Simulation summary

r²SCAN+rVV10 run on coherently strained V on Ir(100), 1-ML overlayer finished: work function (WF) = 3.95 eV, d_min(first layer–Ir_sub) = 2.56 Å, QTAIM (Bader) charge per atom of the first layer = 0.74 e, magnitude of the Hirshfeld spin moment per top-layer atom = 2.53 μ_B, E_d − E_F of the surface layer = 0.41 eV
rev-vdW-DF2 run on cubic zirconium carbide finished: closest C–C separation = 3.321 Å, closest C-Zr contact = 2.348 Å, closest Zr–Zr separation = 3.321 Å